Relaxed structures from a DFT study of Ag on Zn's site next to a vacancy of Zn in ZnS (F-43m)

They can include metastable forms and reference structures, such as a clean host or a free molecule. Learned potentials proposed many of the starting structures, and made any amorphous part.

A periodic cell (AgS128Zn126, charge -2, net moment 1 μB), relaxed in r2SCAN:
255
Lattice="-10.7804 10.7804 10.7804 10.7804 -10.7804 10.7804 10.7804 10.7804 -10.7804" pbc="T T T"
Zn 8.09 10.775 -8.09
S 9.434 6.742 -6.742
S 6.739 9.432 -6.74
S 9.431 12.127 -6.741
S 6.735 14.82 -6.735
Zn 10.778 5.394 -5.382
Zn 8.083 8.074 -5.389
Zn 5.389 10.776 -5.39
Zn 10.776 10.776 -5.395
S 14.826 4.047 -4.039
S 9.442 4.083 -4.019
S 6.733 6.741 -4.04
S 12.135 6.75 -4.039
S 4.039 9.435 -4.039
S 9.431 9.432 -4.042
S 6.735 12.125 -4.04
S 4.036 14.815 -4.037
Zn 10.764 2.703 -2.696
Zn 16.17 2.694 -2.695
Zn 2.71 5.371 -2.711
Zn 8.082 5.395 -2.681
Zn 13.474 5.395 -2.689
Zn 5.388 8.079 -2.694
Zn 10.782 8.087 -2.687
Zn 2.688 10.778 -2.689
Zn 8.084 10.778 -2.692
Zn 5.384 13.475 -2.69
Zn 2.692 16.181 -2.693
S 1.351 4.038 -1.352
S 14.83 1.345 -1.34
S 12.129 4.046 -1.342
S 17.516 4.038 -1.347
S 6.73 4.051 -1.346
S 4.037 6.739 -1.346
S 9.431 6.751 -1.335
S 1.341 9.435 -1.341
S 6.732 9.434 -1.342
S 4.036 12.127 -1.341
S 9.431 12.122 -1.345
S 1.345 14.823 -1.345
S 6.737 14.809 -1.336
Zn 16.175 -0.004 0.004
Zn 2.715 2.676 -0.03
Zn 8.083 2.697 -0.024
Zn 13.47 2.692 -0.001
Zn 0.005 5.381 -0.006
Zn 5.392 5.385 -0.006
Zn 10.78 5.394 0.003
Zn 16.166 5.389 0.006
Zn 2.688 8.081 0.002
Zn 8.085 8.092 0.012
Zn -0.029 10.769 0.028
Zn 5.384 10.779 0.007
Zn 2.679 13.472 0.011
Zn -0.006 16.172 0.005
S 9.426 -1.346 1.344
S 14.822 -1.349 1.349
S 1.352 1.349 1.341
S 6.737 1.346 1.338
S 12.125 1.342 1.349
S 17.521 1.347 1.349
S -1.349 4.042 1.349
S 4.045 4.033 1.343
S 9.428 4.042 1.346
S 14.818 4.033 1.347
S 1.361 6.716 1.349
S 12.126 6.736 1.348
S -1.315 9.336 1.315
S -1.347 14.831 1.346
S 4.042 14.822 1.348
S 1.354 17.528 1.339
S -1.338 20.218 1.338
S 6.732 6.742 1.353
S 4.032 9.436 1.354
S 9.436 9.434 1.354
S 1.33 12.133 1.358
S 6.735 12.125 1.354
Zn 5.395 -2.685 2.683
Zn 10.768 -2.689 2.695
Zn 2.701 -0.001 2.684
Zn 8.08 0.004 2.685
Zn 13.472 -0.003 2.696
Zn 0.003 2.693 2.688
Zn 5.396 2.689 2.686
Zn 10.771 2.69 2.691
Zn 16.17 2.696 2.698
Zn -2.699 5.399 2.698
Zn 2.704 5.374 2.694
Zn 8.087 5.392 2.694
Zn 13.466 5.383 2.698
Zn 0.004 8.06 2.704
Zn 5.384 8.089 2.698
Zn 10.803 8.099 2.709
Ag -2.741 10.768 2.739
Zn 2.67 10.781 2.703
Zn 8.095 10.784 2.7
Zn -0.007 13.497 2.731
Zn 5.383 13.475 2.699
Zn -2.711 16.149 2.71
Zn 2.706 16.189 2.691
Zn 0 18.863 2.691
S 4.055 -4.029 4.041
S 9.427 -4.039 4.048
S 14.82 -4.04 4.047
S 1.35 -1.346 4.038
S 6.738 -1.342 4.044
S 12.122 -1.346 4.048
S 4.044 1.347 4.042
S 9.426 1.345 4.045
S 14.82 1.345 4.045
S 1.346 4.038 4.044
S 6.736 4.042 4.042
S 12.116 4.029 4.043
S 4.038 6.738 4.044
S 9.435 6.738 4.039
S 14.792 6.705 4.048
S 6.736 9.438 4.042
S 4.034 12.13 4.045
S -4.045 14.82 4.044
S 1.374 14.859 4.048
S -1.352 6.728 4.057
S -4.139 9.368 4.139
S 1.335 9.433 4.051
S -1.273 12.236 4.146
Zn 5.39 -5.388 5.391
Zn 2.699 -2.69 5.39
Zn 8.082 -2.692 5.396
Zn 13.474 -2.701 5.392
Zn 5.391 0.004 5.396
Zn 10.773 -0.001 5.396
Zn -2.698 2.696 5.39
Zn 2.695 2.694 5.391
Zn 8.081 2.695 5.396
Zn 13.47 2.695 5.395
Zn -5.397 5.401 5.396
Zn -0.007 5.389 5.394
Zn 5.389 5.393 5.39
Zn 10.784 5.394 5.393
Zn -2.75 8.084 5.391
Zn 2.681 8.09 5.388
Zn 8.097 8.096 5.385
Zn -0.021 10.802 5.407
Zn 5.384 10.784 5.389
Zn 2.682 13.481 5.398
Zn -5.388 16.141 5.388
Zn -2.738 13.451 5.467
S 6.736 -4.043 6.741
S 12.125 -4.041 6.743
S 4.044 -1.346 6.74
S 9.426 -1.345 6.748
S 1.339 1.345 6.73
S 12.121 1.346 6.744
S 6.735 1.35 6.746
S -1.348 4.033 6.743
S 4.038 4.047 6.734
S 9.432 4.042 6.738
S 1.343 6.738 6.74
S 12.127 6.733 6.732
S 6.739 6.751 6.725
S -1.361 9.43 6.736
S 4.04 9.435 6.736
S 9.442 9.438 6.732
S -6.654 9.451 6.653
S -4.081 12.09 6.681
S 6.738 12.128 6.736
S -6.738 14.816 6.737
S -4.049 6.705 6.768
S 1.365 12.134 6.764
Zn -5.436 8.128 8.037
Zn -7.988 10.736 7.988
Zn -2.754 10.845 8.017
Zn -5.324 13.423 8.015
Zn 8.086 -5.406 8.075
Zn 5.392 -2.691 8.098
Zn 10.778 -2.699 8.091
Zn 2.685 0.002 8.084
Zn 8.077 0.001 8.109
Zn 0 2.692 8.091
Zn 5.382 2.7 8.098
Zn 10.769 2.691 8.101
Zn -2.699 5.383 8.095
Zn 2.689 5.394 8.087
Zn 8.089 5.409 8.074
Zn -0.024 8.101 8.071
Zn 5.389 8.09 8.081
Zn 10.802 8.093 8.081
Zn 2.696 10.782 8.095
Zn 8.096 10.779 8.079
S 9.431 -4.065 9.419
S 4.04 -4.042 9.437
S 1.348 -1.349 9.437
S 6.729 -1.348 9.445
S 4.016 1.354 9.415
S 9.422 1.353 9.45
S 1.342 4.046 9.431
S 6.732 4.079 9.405
S -6.733 6.733 9.434
S -1.348 6.735 9.435
S 4.039 6.75 9.426
S 9.441 6.748 9.426
S -9.406 9.449 9.406
S -4.039 9.431 9.415
S 1.343 9.431 9.432
S 6.742 9.435 9.43
S -6.728 12.128 9.408
S -1.347 12.125 9.431
Zn -5.385 10.781 10.74
Zn 8.092 -8.088 10.777
Zn 2.709 -2.68 10.804
Zn 8.076 -2.721 10.776
Zn 0.011 0.005 10.792
Zn 5.372 0.021 10.801
Zn -2.692 2.69 10.79
Zn 2.696 2.703 10.796
Zn 8.049 2.717 10.787
Zn -5.394 5.394 10.776
Zn -0.003 5.394 10.781
Zn 5.381 5.394 10.783
Zn -8.082 8.093 10.758
Zn -2.71 8.099 10.758
Zn 2.687 8.087 10.778
Zn 8.089 8.082 10.78
Zn -10.758 10.774 10.757
Zn -0.012 10.785 10.769
S 6.723 -4.052 12.132
S 4.044 -1.351 12.142
S 1.349 1.345 12.127
S 6.634 1.456 12.052
S -1.347 4.042 12.132
S 4.018 4.083 12.119
S -4.04 6.738 12.126
S 6.741 6.742 12.126
S 1.335 6.751 12.129
S -6.732 9.438 12.118
Zn 5.389 -2.697 13.53
Zn 2.763 0.065 13.534
Zn 0.023 2.697 13.477
Zn 5.312 2.671 13.518
Zn -2.694 5.392 13.474
Zn 2.68 5.395 13.478
Zn 5.388 8.074 13.478
S 1.365 -1.349 14.819
S -1.338 1.346 14.823
S -4.043 4.042 14.824
S 1.345 4.051 14.83
S 4.099 1.31 14.861
Zn 2.765 2.642 16.103
Zn 2.743 -2.652 16.216
Zn 0.04 0 16.165
Zn -2.686 2.689 16.164
Zn 0.005 5.385 16.168
S 1.372 1.348 17.508
S -1.344 4.033 17.515
Zn 0.029 2.676 18.846
S -1.341 1.349 20.208

A periodic cell (AgS128Zn126, charge -2, net moment 1 μB), relaxed in HSE06:
255
Lattice="-10.8506 10.8506 10.8506 10.8506 -10.8506 10.8506 10.8506 10.8506 -10.8506" pbc="T T T"
S 9.494 6.783 -6.782
S 9.485 12.205 -6.786
Zn 10.847 5.422 -5.422
Zn 8.123 8.142 -5.435
Zn 10.845 10.851 -5.43
S 9.498 4.076 -4.073
S 14.919 4.07 -4.069
S 6.779 6.782 -4.071
S 12.206 6.793 -4.078
S 9.489 9.495 -4.074
S 6.778 12.206 -4.072
S 4.07 14.943 -4.052
Zn 10.796 2.664 -2.666
Zn 2.716 5.408 -2.701
Zn 8.134 5.414 -2.716
Zn 13.558 5.428 -2.719
Zn 5.415 8.142 -2.728
Zn 10.845 8.137 -2.716
Zn 8.133 10.853 -2.717
Zn 5.426 13.568 -2.716
Zn 2.716 16.292 -2.701
S 4.078 1.352 -1.35
S 14.911 1.358 -1.357
S 20.343 1.354 -1.354
S 6.777 4.076 -1.352
S 12.199 4.094 -1.383
S 17.629 4.068 -1.357
S 4.068 6.783 -1.356
S 9.489 6.787 -1.361
S 6.776 9.495 -1.361
S 4.064 12.205 -1.365
S 9.492 12.205 -1.358
S 9.571 1.34 -1.279
S 1.358 4.056 -1.343
Zn 8.184 2.664 -0.054
Zn 5.465 -0.001 0.005
Zn 21.696 -0.003 0.003
Zn 2.724 2.702 0.006
Zn 13.533 2.728 -0.013
Zn 18.977 2.708 0.003
Zn 0 5.423 0.002
Zn 5.428 5.422 -0.003
Zn 10.846 5.414 -0.004
Zn 2.709 8.138 -0.005
Zn 8.134 8.137 -0.005
Zn 13.561 8.137 0.001
Zn 5.42 10.851 -0.005
Zn 2.711 13.56 -0.004
Zn 0.001 16.274 0.001
S 9.541 -1.327 1.33
S 12.165 1.439 1.315
S 17.623 1.357 1.349
S 9.467 4.095 1.349
S 14.922 4.085 1.346
S 4.078 -1.355 1.358
S 1.355 1.351 1.359
S 6.797 1.358 1.361
S 4.071 4.069 1.36
S 1.356 6.783 1.357
S 6.772 6.793 1.356
S 12.205 6.785 1.355
S -1.354 9.496 1.358
S 4.064 9.497 1.355
S 9.492 9.496 1.354
S 1.358 12.202 1.356
S 6.777 12.206 1.352
S -1.344 14.907 1.358
S 4.064 14.916 1.352
S 1.357 17.633 1.356
Zn 8.2 -0.066 2.656
Zn 2.723 -0.004 2.709
Ag 13.549 -0.011 2.7
Zn 18.966 -0.001 2.707
Zn -0.005 2.709 2.711
Zn 5.447 2.699 2.698
Zn 10.837 2.728 2.683
Zn 16.285 2.738 2.707
Zn -2.701 5.441 2.716
Zn 2.714 5.423 2.714
Zn 8.131 5.428 2.708
Zn 13.561 5.42 2.711
Zn 0.007 8.144 2.723
Zn 5.418 8.141 2.716
Zn 10.851 8.137 2.711
Zn 2.708 10.846 2.723
Zn -2.707 10.852 2.725
Zn 8.136 10.853 2.711
Zn 0.005 13.553 2.725
Zn 5.414 13.557 2.714
Zn -2.702 16.259 2.717
Zn 2.714 16.274 2.715
Zn -0.006 18.989 2.71
S 4.069 -4.069 4.067
S 12.1 -1.466 4.149
S 1.354 -1.354 4.064
S 6.78 -1.355 4.075
S 17.617 -1.36 4.061
S 4.071 1.355 4.064
S 9.493 1.357 4.061
S 14.956 1.458 4.106
S -4.053 4.092 4.07
S 1.351 4.065 4.065
S 6.78 4.07 4.069
S 12.196 4.085 4.072
S -1.353 6.792 4.074
S 4.066 6.782 4.07
S 9.49 6.79 4.069
S -4.064 9.494 4.076
S 1.357 9.495 4.078
S 6.781 9.499 4.067
S -1.351 12.203 4.079
S 4.064 12.206 4.072
S -4.064 14.911 4.076
S 1.359 14.919 4.071
S 6.769 14.906 4.069
Zn 2.715 -2.71 5.419
Zn 8.138 -2.721 5.412
Zn 13.527 -2.732 5.421
Zn 5.434 -0.005 5.417
Zn 10.834 -0.023 5.409
Zn 16.25 0.014 5.4
Zn -2.717 2.717 5.426
Zn 2.713 2.707 5.415
Zn 8.15 2.698 5.406
Zn 13.557 2.738 5.435
Zn -5.418 5.435 5.433
Zn 0.003 5.431 5.432
Zn 5.426 5.421 5.422
Zn 10.846 5.43 5.425
Zn 2.712 8.136 5.448
Zn 8.134 8.14 5.425
Zn 5.416 10.846 5.435
Zn -5.405 10.858 5.446
Zn 2.698 13.549 5.448
Zn -2.711 13.557 5.447
Zn 8.131 13.562 5.427
Zn 5.422 16.271 5.426
Zn -2.693 8.159 5.456
Zn 0.004 10.85 5.466
S 6.775 -4.074 6.786
S 12.201 -4.105 6.811
S 4.066 -1.352 6.781
S 9.467 -1.364 6.803
S 14.911 -1.36 6.767
S 1.352 1.355 6.778
S 6.781 1.357 6.78
S 12.199 1.357 6.773
S -1.36 4.069 6.781
S 4.069 4.055 6.77
S 9.492 4.068 6.779
S -4.065 6.788 6.787
S 1.351 6.773 6.779
S 6.785 6.777 6.776
S 12.207 6.788 6.784
S -6.776 9.494 6.787
S -1.348 9.496 6.805
S 4.074 9.495 6.78
S 9.502 9.496 6.774
S -4.048 12.194 6.803
S 1.36 12.209 6.798
S 6.78 12.208 6.782
S -6.775 14.911 6.787
Zn 10.851 -8.143 8.143
Zn 8.133 -5.43 8.138
Zn 5.425 -2.711 8.134
Zn 10.843 -2.718 8.127
Zn 2.711 0.003 8.136
Zn 8.128 -0.002 8.141
Zn 13.557 -0.001 8.116
Zn -0.001 2.72 8.139
Zn 5.427 2.711 8.132
Zn 10.853 2.708 8.127
Zn 2.71 5.422 8.124
Zn 8.137 5.421 8.134
Zn 5.411 8.129 8.139
Zn 10.851 8.141 8.14
Zn 8.14 10.848 8.129
Zn -8.127 10.852 8.145
Zn -5.404 13.557 8.141
Zn -2.696 5.446 8.155
Zn -5.395 8.159 8.159
Zn 0.066 8.193 8.207
Zn 2.655 10.785 8.201
Zn -2.619 10.903 8.233
Zn 5.405 13.548 8.15
S 4.068 -4.061 9.491
S 9.49 -4.073 9.499
S 1.354 -1.354 9.493
S 6.773 -1.355 9.503
S 12.205 -1.358 9.487
S 4.067 1.357 9.495
S 9.496 1.354 9.494
S -4.07 4.069 9.491
S 1.352 4.066 9.492
S 6.789 4.056 9.492
S 12.206 4.069 9.492
S 4.082 6.74 9.469
S -6.777 6.792 9.499
S -1.355 6.789 9.496
S 9.498 6.777 9.491
S -9.493 9.496 9.498
S -4.046 9.496 9.504
S 1.33 9.524 9.542
S 6.802 9.487 9.467
Zn 5.424 -5.421 10.847
Zn 10.853 -0.003 10.846
Zn 2.71 2.724 10.85
Zn 5.424 5.422 10.843
Zn 8.127 8.133 10.844
Zn 2.674 8.161 10.774
Zn 5.408 10.827 10.835
Zn 8.139 -2.71 10.852
Zn 0 0.004 10.851
Zn 5.421 0.004 10.856
Zn -2.713 2.72 10.85
Zn 8.142 2.708 10.852
Zn -5.419 5.431 10.854
Zn 0.002 5.456 10.854
Zn -8.128 8.144 10.858
Zn -2.644 8.193 10.917
S 4.149 9.384 12.101
S 9.491 -6.781 12.207
S 6.783 -4.063 12.207
S 4.068 -1.356 12.211
S 1.357 1.357 12.209
S 6.784 1.354 12.212
S -1.359 4.066 12.204
S 4.071 4.066 12.211
S 6.81 6.746 12.202
S -4.073 6.773 12.202
S 1.354 6.784 12.206
S 9.487 9.492 12.206
Zn 2.698 5.449 13.549
Zn 5.42 8.118 13.527
Zn -0.078 8.161 13.525
Zn 5.43 -2.709 13.571
Zn 2.716 0.006 13.568
Zn -0.002 2.725 13.562
Zn 5.425 2.717 13.567
Zn -2.727 5.422 13.562
Zn -5.403 8.136 13.563
S 4.069 -4.067 14.921
S 1.36 -1.356 14.919
S -1.356 1.357 14.918
S 4.076 1.352 14.928
S 1.36 4.066 14.922
S -1.382 6.74 14.933
S 4.07 6.775 14.922
Zn 2.72 -2.709 16.281
Zn 0.005 0.004 16.273
Zn 2.716 2.717 16.276
Zn -0.008 5.422 16.275
Zn 5.419 5.426 16.271
S 1.361 1.354 17.635
S -1.36 4.056 17.641

A periodic cell (AgS128Zn126, charge -3), relaxed in r2SCAN:
255
Lattice="-10.7804 10.7804 10.7804 10.7804 -10.7804 10.7804 10.7804 10.7804 -10.7804" pbc="T T T"
Zn 10.774 8.088 -8.087
S 9.437 6.738 -6.737
S 6.733 9.425 -6.735
S 9.426 12.126 -6.739
Zn 10.776 5.385 -5.381
Zn 16.169 5.387 -5.387
Zn 8.075 8.088 -5.396
Zn 10.774 10.782 -5.392
S 12.131 6.753 -4.057
S 4.046 4.038 -4.037
S 9.439 4.046 -4.046
S 14.827 4.046 -4.044
S 6.739 6.736 -4.04
S 4.045 9.425 -4.047
S 9.434 9.431 -4.042
S 6.762 12.127 -4.018
S 4.044 14.846 -4.019
Zn 5.412 2.694 -2.691
Zn 16.141 2.676 -2.671
Zn 2.698 5.378 -2.684
Zn 8.085 5.372 -2.694
Zn 13.462 5.388 -2.697
Zn 5.384 8.088 -2.705
Zn 10.778 8.076 -2.694
Zn 8.096 10.781 -2.684
Zn 5.394 13.481 -2.702
Zn 2.698 16.182 -2.687
Zn 10.73 2.641 -2.619
S 12.128 4.071 -1.38
S 9.43 6.74 -1.35
S 4.041 12.126 -1.354
S 4.053 1.343 -1.343
S 14.812 1.356 -1.338
S 1.351 4.03 -1.333
S 6.734 4.046 -1.34
S 4.042 6.738 -1.343
S 6.738 9.431 -1.345
Zn 5.439 0.001 0.004
Zn 21.555 -0.002 0.003
Zn 8.161 2.642 -0.05
Zn 2.71 2.685 0.007
Zn 18.847 2.687 0.008
Zn 10.774 5.35 -0.006
Zn 0 5.388 0.002
Zn 5.399 5.385 -0.004
Zn 16.156 5.374 0.008
Zn 2.693 8.088 -0.006
Zn 8.085 8.076 -0.002
Zn 13.472 8.068 0.004
Zn 5.387 10.782 -0.006
Zn 2.694 13.471 -0.006
Zn 0.001 16.168 0.001
Zn 13.379 2.641 0.069
S 11.899 1.374 1.119
S 4.054 -1.343 1.349
S 20.207 -1.348 1.348
S 17.508 1.347 1.345
S 14.826 4.039 1.342
S 9.399 4.071 1.348
S 1.348 6.74 1.349
S 12.126 6.728 1.347
S -1.345 9.435 1.349
S 4.037 9.439 1.348
S 9.435 9.43 1.35
S 1.35 12.124 1.348
S 6.737 12.127 1.346
S 4.038 14.818 1.345
S 1.349 17.52 1.349
S 1.348 1.343 1.35
S 6.758 1.35 1.352
S 4.046 4.042 1.354
S 6.723 6.753 1.352
S -1.333 14.81 1.352
Zn 8.172 -0.051 2.637
Ag 13.367 0.104 2.588
Zn 10.849 2.641 2.599
Zn 5.419 -2.691 2.696
Zn 10.725 -2.638 2.663
Zn 2.709 -0.001 2.692
Zn 18.836 0 2.692
Zn -0.007 2.691 2.695
Zn 5.421 2.68 2.681
Zn 16.156 2.697 2.715
Zn -2.687 5.402 2.699
Zn 2.7 5.389 2.698
Zn 8.082 5.388 2.683
Zn 13.473 5.355 2.693
Zn 0.009 8.094 2.707
Zn 5.383 8.091 2.701
Zn 10.784 8.068 2.692
Zn -2.691 10.782 2.709
Zn 2.692 10.779 2.709
Zn 8.086 10.78 2.695
Zn 0.006 13.465 2.711
Zn 5.382 13.471 2.699
Zn -2.685 16.158 2.699
Zn 2.698 16.169 2.7
S 4.047 -4.039 4.039
S 14.828 -4.044 4.049
S 1.347 -1.342 4.038
S 6.743 -1.34 4.045
S 4.048 1.348 4.041
S 9.441 1.356 4.032
S 1.344 4.038 4.039
S 6.736 4.046 4.047
S 12.122 4.039 4.046
S -4.02 4.065 4.045
S -1.341 6.746 4.043
S 4.039 6.741 4.048
S 9.429 6.74 4.046
S 14.822 6.732 4.042
S -4.043 9.427 4.042
S 6.738 9.439 4.044
S 12.129 9.429 4.04
S 4.04 12.128 4.048
S -4.038 14.819 4.047
S 1.354 14.822 4.047
S 6.73 14.814 4.041
S 12.051 -1.437 4.113
S 14.898 1.416 4.118
S 1.349 9.437 4.054
S -1.343 12.123 4.053
Zn 10.774 -5.382 5.389
Zn 16.165 -5.384 5.385
Zn 2.701 -2.689 5.383
Zn 8.092 -2.696 5.375
Zn 13.441 -2.695 5.38
Zn 5.406 -0.005 5.382
Zn 10.777 -0.021 5.353
Zn 16.166 0.022 5.386
Zn -2.702 2.701 5.395
Zn 2.698 2.69 5.383
Zn 8.109 2.676 5.362
Zn 13.494 2.697 5.376
Zn -5.385 5.388 5.396
Zn 0.004 5.396 5.397
Zn 5.393 5.386 5.389
Zn 10.788 5.374 5.376
Zn -2.679 8.099 5.413
Zn 2.695 8.089 5.42
Zn 8.085 8.083 5.391
Zn 13.48 8.076 5.391
Zn -5.39 10.781 5.391
Zn 0.003 10.782 5.44
Zn 5.381 10.776 5.407
Zn -2.692 13.475 5.413
Zn 2.681 13.461 5.422
Zn 8.08 13.476 5.394
S 9.433 -6.746 6.745
S 6.736 -4.044 6.74
S 4.044 -1.342 6.739
S 1.345 1.347 6.738
S 12.125 1.347 6.728
S 6.738 1.352 6.738
S -1.346 4.044 6.74
S 4.041 4.033 6.731
S 9.431 4.042 6.737
S -4.041 6.74 6.74
S 1.34 6.731 6.734
S 6.74 6.737 6.736
S 12.124 6.739 6.74
S -6.739 9.427 6.738
S 4.045 9.44 6.744
S 9.441 9.436 6.731
S -4.056 12.121 6.725
S 6.737 12.133 6.739
S 12.127 -4.073 6.767
S 9.411 -1.349 6.757
S -1.35 9.428 6.751
S 1.351 12.13 6.758
Zn 10.781 -8.089 8.091
Zn 8.079 -5.394 8.087
Zn 5.39 -2.698 8.086
Zn 10.775 -2.696 8.07
Zn 2.695 0 8.087
Zn 8.079 -0.002 8.085
Zn 13.472 0 8.056
Zn 0.002 2.706 8.09
Zn 5.393 2.696 8.08
Zn 10.788 2.687 8.067
Zn -2.68 5.411 8.101
Zn 2.695 5.398 8.077
Zn 8.087 5.386 8.08
Zn -5.368 8.099 8.102
Zn 5.375 8.084 8.093
Zn 10.782 8.085 8.086
Zn -8.072 10.782 8.09
Zn -2.65 10.838 8.131
Zn 8.084 10.779 8.079
Zn 0.061 8.145 8.152
Zn 2.637 10.73 8.173
S 9.432 -9.433 9.435
S 6.737 -6.738 9.432
S 4.046 -4.04 9.429
S 9.432 -4.045 9.437
S 1.349 -1.35 9.435
S 6.731 -1.345 9.442
S 12.128 -1.348 9.427
S -1.338 1.348 9.444
S 9.434 1.347 9.433
S 4.041 1.351 9.436
S -4.041 4.044 9.435
S 1.345 4.047 9.435
S 6.745 4.034 9.433
S 12.126 4.042 9.433
S -6.738 6.746 9.44
S -1.349 6.746 9.432
S 4.051 6.708 9.416
S 9.437 6.735 9.433
S -9.432 9.435 9.436
S -4.031 9.428 9.431
S 6.756 9.431 9.411
S 1.308 9.463 9.482
S -1.329 12.086 9.453
Zn 2.662 8.143 10.726
Zn 8.085 -2.695 10.782
Zn 0.006 -0.002 10.787
Zn 5.385 0.002 10.788
Zn 10.783 -0.002 10.775
Zn -2.691 2.706 10.784
Zn 2.694 2.712 10.782
Zn 8.09 2.692 10.781
Zn -5.385 5.396 10.785
Zn 0.006 5.434 10.787
Zn 5.389 5.398 10.774
Zn -8.074 8.094 10.79
Zn -2.629 8.145 10.842
Zn 8.07 8.084 10.776
Zn 5.352 10.759 10.777
S 9.432 -6.739 12.126
S 6.739 -4.041 12.124
S 4.04 -1.352 12.13
S 6.739 1.347 12.133
S 1.349 1.352 12.131
S -1.346 4.047 12.126
S 4.044 4.046 12.133
S -4.047 6.731 12.121
S 6.766 6.707 12.128
S 1.348 6.75 12.13
S 4.113 9.344 12.052
S -1.3 9.463 12.089
Zn 5.379 8.085 13.442
Zn 5.39 -2.704 13.481
Zn 2.694 0 13.475
Zn 0 2.712 13.475
Zn 5.389 2.704 13.478
Zn -2.704 5.398 13.476
Zn 2.682 5.427 13.463
S 4.038 1.347 14.819
S -1.345 1.351 14.822
S 1.352 4.046 14.826
S -1.365 6.708 14.832
Zn 0.007 0.002 16.166
Zn 2.697 2.704 16.17
S 1.352 1.347 17.52
